Calculated properties

formula & symmetry & functional & result \\
\hline
HfV2 & I4122 & r2SCAN & Hf 5d partial density of states at the Fermi level per eV per Hf atom 1.14; V 3d partial density of states at the Fermi level per eV per V atom 1.05 \\
La3MgAg2 & P4/mmm & r2SCAN & La 5d partial density of states at the Fermi level per eV per La atom 1.20; La 4f partial density of states at the Fermi level per eV per La atom 0.10; Ag 4d partial density of states at the Fermi level per eV per Ag atom 0.065 \\
MnNiRuSn & F-43m & r2SCAN & Mn 3d partial density of states at the Fermi level per eV per Mn atom 0.14; Ni 3d partial density of states at the Fermi level per eV per Ni atom 0.10; Ru 4d partial density of states at the Fermi level per eV per Ru atom 0.49; Sn 5s partial density of states at the Fermi level per eV per Sn atom 0.020; Sn 5p partial density of states at the Fermi level per eV per Sn atom 0.18 \\
Y2RuAg & P4/mmm & r2SCAN & Y 4d partial density of states at the Fermi level per eV per Y atom 0.53; Ru 4d partial density of states at the Fermi level per eV per Ru atom 0.36; Ag 4d partial density of states at the Fermi level per eV per Ag atom 0.045 \\